{"formula": "non-crystalline In-Zn oxide of metal composition In:Zn = 2:1", "case": "O atom (bonded to 4 In; 3.72 Å from the defect) at two interstitial H from a split H2 (charge 0; as one H on metal and a hydroxyl; the metals nearest to either H are Zn at 1.6 Å, Zn at 1.7 Å, In at 2.6 Å, Zn at 2.6 Å and In at 2.6 Å)", "xc": "DFT-r2SCAN", "remark": "not checked against measurements; a learned potential made the glass; with the core hole its sign may differ", "initial-state O 1s core-level shift (CLS) from the mean O binding energy in the defect-free film [eV]": 0.10, "initial-state O 1s core-level binding energy shift relative to the same atom in the defect-free structure [eV]": 0.12}
{"formula": "amorphous Ga-Zn oxide (Ga:Zn = 1:5)", "case": "O atom (neighbours Ga at 1.92 Å (which has 4 O), Zn at 1.97 Å (4 O), Zn at 2.05 Å (4 O), Zn at 2.13 Å (3 O); 2.51 Å from the defect) at an O vacancy holding one H (charge -1; as H on metal; the missing O was bonded to 1 Ga and 3 Zn; nearest metals Ga at 1.6 Å, Zn at 1.8 Å, Zn at 2.1 Å, Zn at 2.7 Å and Ga at 3.2 Å)", "xc": "DFT-r2SCAN", "remark": "not checked against measurements; a learned potential made the glass; metals trap two of the electrons, and in HSE06 such forms are almost never as stable as charge +1; without the cell's charged background, about 0.2 eV higher per unit of positive charge; with the core hole its sign may differ", "initial-state O 1s core-level shift (CLS) from the mean O binding energy in the defect-free film [eV]": 0.32, "initial-state O 1s core-level binding energy shift relative to the same atom in the defect-free structure [eV]": -0.47}
{"formula": "non-crystalline In–Ga–Zn oxide with [In]:[Ga]:[Zn] = 1:1:2", "case": "O atom (bonded to 1 In, 1 Ga and 1 Zn; 2.69 Å from the defect) at interstitial H (charge +1; as a hydroxyl; nearest metals Zn at 2.5 Å, Zn at 2.5 Å, In at 2.7 Å, In at 2.7 Å and In at 2.7 Å)", "xc": "DFT-r2SCAN", "remark": "not checked against measurements; a learned potential made the glass; includes a lasting rearrangement of the glass; without the cell's charged background, about 0.2 eV higher per unit of positive charge; with the core hole its sign may differ", "initial-state O 1s core-level shift (CLS) from the mean O binding energy in the defect-free film [eV]": -0.70, "initial-state O 1s core-level binding energy shift relative to the same atom in the defect-free structure [eV]": 0.00}
{"formula": "amorphous In-Ga oxide (In:Ga = 3:1)", "case": "O atom (bonded to 3 In and 1 Ga; 3.18 Å from the defect) at an O vacancy (charge +2; the missing O was bonded to 3 In; nearest metals In at 2.4 Å, In at 2.6 Å, In at 2.8 Å, In at 2.8 Å and Ga at 2.9 Å)", "xc": "DFT-r2SCAN", "remark": "not checked against measurements; a learned potential made the glass; without the cell's charged background, about 0.2 eV higher per unit of positive charge; with the core hole its sign may differ", "initial-state O 1s core-level shift (CLS) from the mean O binding energy in the defect-free film [eV]": 0.63, "initial-state O 1s core-level binding energy shift relative to the same atom in the defect-free structure [eV]": 0.02}
{"formula": "non-crystalline In-Zn oxide of metal composition In:Zn = 1:5", "case": "O atom (bonded to 4 Zn; 2.79 Å from the defect) at interstitial H (charge -1; as H on metal; nearest metals Zn at 1.7 Å, Zn at 1.8 Å, Zn at 2.2 Å, Zn at 2.7 Å and Zn at 2.7 Å)", "xc": "DFT-r2SCAN", "remark": "not checked against measurements; a learned potential made the glass; usually not the lowest form at this charge; without the cell's charged background, about 0.2 eV higher per unit of positive charge; with the core hole its sign may differ", "initial-state O 1s core-level shift (CLS) from the mean O binding energy in the defect-free film [eV]": -0.07, "initial-state O 1s core-level binding energy shift relative to the same atom in the defect-free structure [eV]": -0.19}
{"formula": "non-crystalline In–Ga–Zn oxide with [In]:[Ga]:[Zn] = 1:3:6", "case": "O atom (bonded to 1 In, 1 Ga and 1 Zn; 2.94 Å from the defect) at interstitial H (charge -1; as a hydroxyl; nearest metals Zn at 2.3 Å, Zn at 2.5 Å, Ga at 2.6 Å, Ga at 2.6 Å and Zn at 2.7 Å)", "xc": "DFT-r2SCAN", "remark": "not checked against measurements; a learned potential made the glass; it may ionize in a larger cell; metals trap two of the electrons, and in HSE06 such forms are almost never as stable as charge +1; without the cell's charged background, about 0.2 eV higher per unit of positive charge; with the core hole its sign may differ", "initial-state O 1s core-level shift (CLS) from the mean O binding energy in the defect-free film [eV]": 0.01, "initial-state O 1s core-level binding energy shift relative to the same atom in the defect-free structure [eV]": -0.03}
{"formula": "non-crystalline In-Ga oxide of metal composition In:Ga = 1:5", "case": "O atom (bonded to 1 In and 2 Ga; 3.49 Å from the defect) at interstitial H (charge +1; as a hydroxyl; nearest metals Ga at 2.4 Å, Ga at 2.5 Å, Ga at 2.7 Å, Ga at 2.7 Å and In at 3.5 Å)", "xc": "DFT-r2SCAN", "remark": "not checked against measurements; a learned potential made the glass; includes a lasting rearrangement of the glass; without the cell's charged background, about 0.2 eV higher per unit of positive charge; with the core hole its sign may differ", "initial-state O 1s core-level shift (CLS) from the mean O binding energy in the defect-free film [eV]": -0.42, "initial-state O 1s core-level binding energy shift relative to the same atom in the defect-free structure [eV]": -0.04}
{"formula": "non-crystalline In-Ga oxide of metal composition In:Ga = 1:2", "case": "O atom (bonded to 3 Ga; 2.48 Å from the defect) at interstitial H (charge -1; as H on metal; nearest metals Ga at 1.6 Å, Ga at 2.0 Å, Ga at 2.9 Å, Ga at 3.0 Å and In at 3.1 Å)", "xc": "DFT-r2SCAN", "remark": "not checked against measurements; a learned potential made the glass; usually not the lowest form at this charge; without the cell's charged background, about 0.2 eV higher per unit of positive charge; with the core hole its sign may differ", "initial-state O 1s core-level shift (CLS) from the mean O binding energy in the defect-free film [eV]": 0.19, "initial-state O 1s core-level binding energy shift relative to the same atom in the defect-free structure [eV]": -0.07}
{"formula": "amorphous In-Ga-Zn oxide (In:Ga:Zn = 1:1:4)", "case": "O atom (bonded to 1 Ga and 3 Zn; 2.44 Å from the defect) at an O vacancy holding one H (charge +1; as H on metal; the missing O was bonded to 2 In and 2 Zn; nearest metals In at 1.9 Å, Zn at 2.0 Å, Zn at 2.2 Å, In at 3.0 Å and Ga at 3.0 Å)", "xc": "DFT-r2SCAN", "remark": "not checked against measurements; a learned potential made the glass; without the cell's charged background, about 0.2 eV higher per unit of positive charge; with the core hole its sign may differ", "initial-state O 1s core-level shift (CLS) from the mean O binding energy in the defect-free film [eV]": 0.82, "initial-state O 1s core-level binding energy shift relative to the same atom in the defect-free structure [eV]": 0.89}
{"formula": "non-crystalline Ga-Zn oxide of metal composition Ga:Zn = 1:1", "case": "O atom (bonded to 1 Ga and 3 Zn; 2.75 Å from the defect) at interstitial H (charge -1; as H on metal; nearest metals Zn at 1.7 Å, Zn at 1.7 Å, Ga at 2.6 Å, Ga at 3.0 Å and Zn at 3.4 Å)", "xc": "DFT-r2SCAN", "remark": "not checked against measurements; a learned potential made the glass; the structure isn't a minimum in HSE06; usually not the lowest form at this charge; without the cell's charged background, about 0.2 eV higher per unit of positive charge; with the core hole its sign may differ", "initial-state O 1s core-level shift (CLS) from the mean O binding energy in the defect-free film [eV]": -0.09, "initial-state O 1s core-level binding energy shift relative to the same atom in the defect-free structure [eV]": -0.28}
{"formula": "non-crystalline In-Zn oxide of metal composition In:Zn = 1:1", "case": "O atom (of a hydroxyl; neighbours Zn at 1.98 Å (which has 3 O), In at 2.30 Å (6 O), Zn at 2.40 Å (5 O); H at 0.991 Å; 0.99 Å from the defect) at interstitial H (charge -1; as a hydroxyl; nearest metals Zn at 2.3 Å, In at 2.5 Å, Zn at 2.5 Å, Zn at 2.7 Å and In at 3.0 Å)", "xc": "DFT-r2SCAN", "remark": "not checked against measurements; a learned potential made the glass; it may ionize in a larger cell; metals trap two of the electrons, and in HSE06 such forms are almost never as stable as charge +1; includes a lasting rearrangement of the glass; without the cell's charged background, about 0.2 eV higher per unit of positive charge; with the core hole its sign may differ", "initial-state O 1s core-level shift (CLS) from the mean O binding energy in the defect-free film [eV]": 0.10, "initial-state O 1s core-level binding energy shift relative to the same atom in the defect-free structure [eV]": 0.57}
{"formula": "amorphous Ga-Zn oxide (Ga:Zn = 1:2)", "case": "O atom (of a hydroxyl; neighbours Ga at 1.91 Å (which has 4 O), Zn at 2.02 Å (4 O); H at 0.984 Å; 0.98 Å from the defect) at interstitial H (charge +1; as a hydroxyl; nearest metals Ga at 2.5 Å, Zn at 2.5 Å, Zn at 2.8 Å, Ga at 3.0 Å and Zn at 3.3 Å)", "xc": "DFT-r2SCAN", "remark": "not checked against measurements; a learned potential made the glass; includes a lasting rearrangement of the glass; without the cell's charged background, about 0.2 eV higher per unit of positive charge; with the core hole its sign may differ", "initial-state O 1s core-level shift (CLS) from the mean O binding energy in the defect-free film [eV]": 0.67, "initial-state O 1s core-level binding energy shift relative to the same atom in the defect-free structure [eV]": 0.91}
{"formula": "non-crystalline In–Ga–Zn oxide with [In]:[Ga]:[Zn] = 2:1:3", "case": "O atom (bonded to 3 In and 1 Zn; 3.48 Å from the defect) at interstitial H (charge +1; as a hydroxyl; nearest metals Zn at 2.4 Å, In at 2.5 Å, Zn at 2.7 Å, In at 2.7 Å and Ga at 3.0 Å)", "xc": "DFT-r2SCAN", "remark": "not checked against measurements; a learned potential made the glass; includes a lasting rearrangement of the glass; without the cell's charged background, about 0.2 eV higher per unit of positive charge; with the core hole its sign may differ", "initial-state O 1s core-level shift (CLS) from the mean O binding energy in the defect-free film [eV]": 0.24, "initial-state O 1s core-level binding energy shift relative to the same atom in the defect-free structure [eV]": 0.17}
{"formula": "low-density a-InGaZnO4 (ρ = 5.53 g/cm³)", "case": "O atom (bonded to 1 In, 1 Ga and 1 Zn; 3.70 Å from the defect) at an O vacancy holding one H (charge -1; as H on metal; the missing O was bonded to 3 In and 1 Zn; nearest metals Zn at 2.1 Å, In at 2.3 Å, In at 2.5 Å, In at 2.5 Å and In at 2.8 Å)", "xc": "DFT-r2SCAN", "remark": "not checked against measurements; a learned potential made the glass; it may ionize in a larger cell; metals trap two of the electrons, and in HSE06 such forms are almost never as stable as charge +1; without the cell's charged background, about 0.2 eV higher per unit of positive charge; with the core hole its sign may differ", "initial-state O 1s core-level shift (CLS) from the mean O binding energy in the defect-free film [eV]": -0.07, "initial-state O 1s core-level binding energy shift relative to the same atom in the defect-free structure [eV]": -0.04}
{"formula": "non-crystalline In-Zn oxide of metal composition In:Zn = 5:1", "case": "O atom (bonded to 3 In; 3.36 Å from the defect) at interstitial H (charge -1; as a hydroxyl; nearest metals In at 2.5 Å, In at 2.5 Å, In at 2.6 Å, In at 2.9 Å and In at 2.9 Å)", "xc": "DFT-r2SCAN", "remark": "not checked against measurements; a learned potential made the glass; the structure isn't a minimum in HSE06; it may ionize in a larger cell; metals trap two of the electrons, and in HSE06 such forms are almost never as stable as charge +1; includes a lasting rearrangement of the glass; without the cell's charged background, about 0.2 eV higher per unit of positive charge; with the core hole its sign may differ", "initial-state O 1s core-level shift (CLS) from the mean O binding energy in the defect-free film [eV]": -0.24, "initial-state O 1s core-level binding energy shift relative to the same atom in the defect-free structure [eV]": -0.28}
{"formula": "non-crystalline In–Ga–Zn oxide with [In]:[Ga]:[Zn] = 3:1:1", "case": "O atom (bonded to 3 In and 1 Zn; 2.90 Å from the defect) at an O vacancy with one H 4.0 Å away (charge -1; as H on metal; the missing O was bonded to 2 In and 2 Zn; the metals nearest to the vacant site are Ga at 1.6 Å, In at 1.6 Å, Zn at 2.1 Å, Ga at 3.2 Å and Zn at 3.4 Å)", "xc": "DFT-r2SCAN", "remark": "not checked against measurements; a learned potential made the glass; it may ionize in a larger cell; metals trap two of the electrons, and in HSE06 such forms are almost never as stable as charge +1; without the cell's charged background, about 0.2 eV higher per unit of positive charge; with the core hole its sign may differ", "initial-state O 1s core-level shift (CLS) from the mean O binding energy in the defect-free film [eV]": -0.39, "initial-state O 1s core-level binding energy shift relative to the same atom in the defect-free structure [eV]": -0.20}
{"formula": "amorphous Ga-Zn oxide (Ga:Zn = 5:1)", "case": "O atom (bonded to 2 Ga and 1 Zn; 3.71 Å from the defect) at an O vacancy (charge 0; the missing O was bonded to 3 Ga; nearest metals Ga at 1.5 Å, Ga at 1.6 Å, Ga at 2.2 Å, Ga at 3.1 Å and Zn at 3.5 Å)", "xc": "DFT-r2SCAN", "remark": "not checked against measurements; a learned potential made the glass; with the core hole its sign may differ", "initial-state O 1s core-level shift (CLS) from the mean O binding energy in the defect-free film [eV]": -0.43, "initial-state O 1s core-level binding energy shift relative to the same atom in the defect-free structure [eV]": -0.17}
{"formula": "amorphous form of Ga2O3", "case": "O atom (bonded to 3 Ga; 2.40 Å from the defect) at an O vacancy (charge 0; the missing O was bonded to 4 Ga; nearest metals Ga at 1.2 Å, Ga at 1.7 Å, Ga at 2.2 Å, Ga at 2.5 Å and Ga at 3.5 Å)", "xc": "DFT-r2SCAN", "remark": "not checked against measurements; a learned potential made the glass; with the core hole its sign may differ", "initial-state O 1s core-level shift (CLS) from the mean O binding energy in the defect-free film [eV]": -0.38, "initial-state O 1s core-level binding energy shift relative to the same atom in the defect-free structure [eV]": 0.09}
{"formula": "non-crystalline In–Ga–Zn oxide with [In]:[Ga]:[Zn] = 1:4:1", "case": "O atom (bonded to 2 In and 1 Zn; to 2 In, 1 Ga and 1 Zn without the defect; 3.75 Å from the defect) at interstitial H (charge +1; as a hydroxyl; nearest metals Ga at 2.3 Å, In at 2.8 Å, Ga at 3.0 Å, Zn at 3.1 Å and Ga at 3.2 Å)", "xc": "DFT-r2SCAN", "remark": "not checked against measurements; a learned potential made the glass; includes a lasting rearrangement of the glass; without the cell's charged background, about 0.2 eV higher per unit of positive charge; with the core hole its sign may differ", "initial-state O 1s core-level shift (CLS) from the mean O binding energy in the defect-free film [eV]": -0.62, "initial-state O 1s core-level binding energy shift relative to the same atom in the defect-free structure [eV]": -0.11}
{"formula": "non-crystalline In-Zn oxide of metal composition In:Zn = 1:2", "case": "O atom (bonded to 4 Zn; 3.11 Å from the defect) at interstitial H (charge -1; as H on metal; nearest metals Zn at 1.6 Å, In at 2.2 Å, Zn at 2.4 Å, Zn at 3.1 Å and In at 3.3 Å)", "xc": "DFT-r2SCAN", "remark": "not checked against measurements; a learned potential made the glass; usually not the lowest form at this charge; without the cell's charged background, about 0.2 eV higher per unit of positive charge; with the core hole its sign may differ", "initial-state O 1s core-level shift (CLS) from the mean O binding energy in the defect-free film [eV]": 0.07, "initial-state O 1s core-level binding energy shift relative to the same atom in the defect-free structure [eV]": -0.09}
{"formula": "non-crystalline In-Zn oxide of metal composition In:Zn = 1:3", "case": "O atom (bonded to 1 In and 3 Zn; 3.08 Å from the defect) at an O vacancy with one H 2.5 Å away (charge -1; as H on metal; the missing O was bonded to 1 In and 3 Zn; the metals nearest to the vacant site are Zn at 1.5 Å, Zn at 1.7 Å, In at 2.1 Å, Zn at 2.1 Å and Zn at 3.1 Å)", "xc": "DFT-r2SCAN", "remark": "not checked against measurements; a learned potential made the glass; it may ionize in a larger cell; metals trap two of the electrons, and in HSE06 such forms are almost never as stable as charge +1; without the cell's charged background, about 0.2 eV higher per unit of positive charge; with the core hole its sign may differ", "initial-state O 1s core-level shift (CLS) from the mean O binding energy in the defect-free film [eV]": 0.18, "initial-state O 1s core-level binding energy shift relative to the same atom in the defect-free structure [eV]": 0.02}
{"formula": "non-crystalline In-Ga oxide of metal composition In:Ga = 2:1", "case": "O atom (bonded to 2 In and 1 Ga; 3.71 Å from the defect) at interstitial H (charge +1; as a hydroxyl; nearest metals In at 2.5 Å, In at 2.7 Å, Ga at 2.7 Å, In at 2.7 Å and In at 2.9 Å)", "xc": "DFT-r2SCAN", "remark": "not checked against measurements; a learned potential made the glass; without the cell's charged background, about 0.2 eV higher per unit of positive charge; with the core hole its sign may differ", "initial-state O 1s core-level shift (CLS) from the mean O binding energy in the defect-free film [eV]": -0.40, "initial-state O 1s core-level binding energy shift relative to the same atom in the defect-free structure [eV]": 0.08}
{"formula": "amorphous In2O3", "case": "O atom (neighbours In at 2.15 Å (which has 6 O), In at 2.17 Å (4 O), In at 2.18 Å (6 O), In at 2.24 Å (5 O); 2.6 Å from the defect) at an O vacancy with one H 2.1 Å away (charge -1; as H on metal; the missing O was bonded to 3 In; the metals nearest to the vacant site are In at 1.6 Å, In at 1.8 Å, In at 2.1 Å, In at 3.6 Å and In at 3.8 Å)", "xc": "DFT-r2SCAN", "remark": "not checked against measurements; a learned potential made the glass; it may ionize in a larger cell; metals trap two of the electrons, and in HSE06 such forms are almost never as stable as charge +1; without the cell's charged background, about 0.2 eV higher per unit of positive charge; with the core hole its sign may differ", "initial-state O 1s core-level shift (CLS) from the mean O binding energy in the defect-free film [eV]": 0.52, "initial-state O 1s core-level binding energy shift relative to the same atom in the defect-free structure [eV]": -0.30}
{"formula": "non-crystalline In–Ga–Zn oxide with [In]:[Ga]:[Zn] = 2:3:1", "case": "O atom (bonded to 1 In and 3 Ga; 3.00 Å from the defect) at an O vacancy with one H 5.5 Å away (charge +1; as H on metal; the missing O was bonded to 1 In and 2 Ga; the metals nearest to the vacant site are Ga at 1.8 Å, Ga at 2.1 Å, In at 2.3 Å, Ga at 2.8 Å and Ga at 3.3 Å)", "xc": "DFT-r2SCAN", "remark": "not checked against measurements; a learned potential made the glass; without the cell's charged background, about 0.2 eV higher per unit of positive charge; with the core hole its sign may differ", "initial-state O 1s core-level shift (CLS) from the mean O binding energy in the defect-free film [eV]": 0.53, "initial-state O 1s core-level binding energy shift relative to the same atom in the defect-free structure [eV]": -0.02}
{"formula": "non-crystalline In–Ga–Zn oxide with [In]:[Ga]:[Zn] = 1:3:2", "case": "O atom (bonded to 1 Ga and 3 Zn; 2.54 Å from the defect) at an O vacancy (charge 0; the missing O was bonded to 3 Ga; nearest metals Ga at 1.6 Å, Ga at 2.5 Å, Zn at 2.6 Å, Ga at 2.6 Å and Ga at 3.3 Å)", "xc": "DFT-r2SCAN", "remark": "not checked against measurements; a learned potential made the glass; with the core hole its sign may differ", "initial-state O 1s core-level shift (CLS) from the mean O binding energy in the defect-free film [eV]": 0.16, "initial-state O 1s core-level binding energy shift relative to the same atom in the defect-free structure [eV]": 0.26}
{"formula": "amorphous In-Ga-Zn oxide (In:Ga:Zn = 4:2:3)", "case": "O atom (bonded to 1 Ga and 2 Zn; 2.89 Å from the defect) at an O vacancy (charge 0; the missing O was bonded to 2 In and 1 Zn; nearest metals In at 1.8 Å, Zn at 2.0 Å, In at 2.1 Å, In at 3.5 Å and Ga at 3.5 Å)", "xc": "DFT-r2SCAN", "remark": "not checked against measurements; a learned potential made the glass; with the core hole its sign may differ", "initial-state O 1s core-level shift (CLS) from the mean O binding energy in the defect-free film [eV]": -0.36, "initial-state O 1s core-level binding energy shift relative to the same atom in the defect-free structure [eV]": 0.15}
{"formula": "non-crystalline Ga-Zn oxide of metal composition Ga:Zn = 2:1", "case": "O atom (bonded to 3 Ga; 2.97 Å from the defect) at an O vacancy (charge +2; the missing O was bonded to 2 Ga and 1 Zn; nearest metals Ga at 2.0 Å, Ga at 2.3 Å, Zn at 2.5 Å, Ga at 3.1 Å and Ga at 3.4 Å)", "xc": "DFT-r2SCAN", "remark": "not checked against measurements; a learned potential made the glass; includes a lasting rearrangement of the glass; without the cell's charged background, about 0.2 eV higher per unit of positive charge; with the core hole its sign may differ", "initial-state O 1s core-level shift (CLS) from the mean O binding energy in the defect-free film [eV]": 0.69, "initial-state O 1s core-level binding energy shift relative to the same atom in the defect-free structure [eV]": -0.03}
{"formula": "non-crystalline In–Ga–Zn oxide with [In]:[Ga]:[Zn] = 2:1:2", "case": "O atom (bonded to 2 In, 1 Ga and 1 Zn; 2.91 Å from the defect) at an O vacancy (charge 0; the missing O was bonded to 1 In, 1 Ga and 1 Zn; nearest metals Ga at 1.6 Å, In at 1.6 Å, Zn at 2.0 Å, In at 3.3 Å and Zn at 3.4 Å)", "xc": "DFT-r2SCAN", "remark": "not checked against measurements; a learned potential made the glass; with the core hole its sign may differ", "initial-state O 1s core-level shift (CLS) from the mean O binding energy in the defect-free film [eV]": 0.54, "initial-state O 1s core-level binding energy shift relative to the same atom in the defect-free structure [eV]": -0.13}
{"formula": "non-crystalline In–Ga–Zn oxide with [In]:[Ga]:[Zn] = 3:2:1", "case": "O atom (bonded to 2 In, 1 Ga and 1 Zn; 2.74 Å from the defect) at interstitial H (charge -1; as a hydroxyl; nearest metals Zn at 2.2 Å, Zn at 2.4 Å, Zn at 2.5 Å, In at 3.0 Å and In at 3.1 Å)", "xc": "DFT-r2SCAN", "remark": "not checked against measurements; a learned potential made the glass; the structure isn't a minimum in HSE06; it may ionize in a larger cell; metals trap two of the electrons, and in HSE06 such forms are almost never as stable as charge +1; without the cell's charged background, about 0.2 eV higher per unit of positive charge; with the core hole its sign may differ", "initial-state O 1s core-level shift (CLS) from the mean O binding energy in the defect-free film [eV]": 0.03, "initial-state O 1s core-level binding energy shift relative to the same atom in the defect-free structure [eV]": -0.06}
{"formula": "non-crystalline In–Ga–Zn oxide with [In]:[Ga]:[Zn] = 4:1:1", "case": "O atom (neighbours In at 2.03 Å (which has 5 O), In at 2.12 Å (5 O), In at 2.17 Å (5 O); 2.7 Å from the defect) at an O vacancy (charge 0; the missing O was bonded to 3 In; nearest metals In at 1.7 Å, In at 2.1 Å, In at 2.5 Å, In at 3.1 Å and In at 3.1 Å)", "xc": "DFT-r2SCAN", "remark": "not checked against measurements; a learned potential made the glass; it may ionize in a larger cell; with the core hole its sign may differ", "initial-state O 1s core-level shift (CLS) from the mean O binding energy in the defect-free film [eV]": -0.35, "initial-state O 1s core-level binding energy shift relative to the same atom in the defect-free structure [eV]": 0.46}
{"formula": "non-crystalline In–Ga–Zn oxide with [In]:[Ga]:[Zn] = 10:1:1", "case": "O atom (bonded to 3 In and 1 Zn; 3.07 Å from the defect) at an O vacancy holding one H (charge +1; as H on metal; the missing O was bonded to 1 In, 1 Ga and 1 Zn; nearest metals Ga at 1.8 Å, Zn at 2.0 Å, In at 2.2 Å, In at 3.3 Å and In at 3.7 Å)", "xc": "DFT-r2SCAN", "remark": "not checked against measurements; a learned potential made the glass; the structure isn't a minimum in HSE06; without the cell's charged background, about 0.2 eV higher per unit of positive charge; with the core hole its sign may differ", "initial-state O 1s core-level shift (CLS) from the mean O binding energy in the defect-free film [eV]": 0.36, "initial-state O 1s core-level binding energy shift relative to the same atom in the defect-free structure [eV]": 0.02}
{"formula": "non-crystalline In-Ga oxide of metal composition In:Ga = 1:1", "case": "O atom (bonded to 1 In and 2 Ga; 3.43 Å from the defect) at an O vacancy holding two H (charge +2; as one H on metal and a hydroxyl; the missing O was bonded to 2 In and 2 Ga; nearest metals Ga at 2.0 Å, In at 2.3 Å, Ga at 2.3 Å, In at 3.0 Å and In at 3.3 Å)", "xc": "DFT-r2SCAN", "remark": "not checked against measurements; a learned potential made the glass; without the cell's charged background, about 0.2 eV higher per unit of positive charge; with the core hole its sign may differ", "initial-state O 1s core-level shift (CLS) from the mean O binding energy in the defect-free film [eV]": -0.15, "initial-state O 1s core-level binding energy shift relative to the same atom in the defect-free structure [eV]": 0.34}